{"formula": "Bi3ScS3Te3", "sg": "Pm", "xc": "r2SCAN+D3(BJ)", "remark": "without LO-TO splitting", "top optical phonon [cm-1]": 269}
{"formula": "BaPtAs2", "sg": "P2/m", "xc": "HSE06", "volume [Å³/atom]": 25}
{"formula": "CdSiN2", "sg": "I-42d", "xc": "PBEsol", "static permittivity": 11}
{"formula": "CsRb2VO4", "sg": "I-42m", "case": "P = 2.5 GPa", "xc": "r2SCAN+D3(BJ)-ATM", "remark": "without LO-TO splitting", "top optical phonon [cm-1]": 843}